Sc2MgGeC (P4/mmm); DFT (r2SCAN); Sc 3d contribution to N(EF) in states per eV per Sc atom 0.13; Ge 4s contribution to N(EF) in states per eV per Ge atom 0.002; Ge 4p contribution to N(EF) in states per eV per Ge atom 0.061; C 2p contribution to N(EF) in states per eV per C atom 0.037